We ran DLPNO-CCSD(T)/CBS//B3LYP-D4 plus ωB97M-V/SMD solvation on Si-Si bond scission by OH⁻(aq) at the SiH2-SiH2 unit of cyclo-SiH2(SiH2)3 (a molecular model of a-Si) (3 more waters included explicitly, 1 mol dm⁻³ etchant, proceeds directly with no adduct) (remark: this method missed its lab check) and found that its Gibbs free energy of activation ΔG‡ at 25 °C for the greatest climb from the reactants or any previously reached minimum is 57.4 kJ/mol and its log10 k (Eyring, per bond, k in s⁻¹, 25 °C, 1 M etchant) is 2.7.
We ran r²SCAN-D4/SMD//B3LYP-D4 on the cleavage of the Ge–O bond in Ge(OH)3-OH by aqueous H3PO4 (with 3 extra explicit water molecules and 1 M etchant, via an associative route other than the lowest route identified) (remark: this method missed its lab check) and found that its Gibbs free energy of activation ΔG‡ at 25 °C for the greatest climb from the reactants or any previously reached minimum is 33.9 kJ/mol.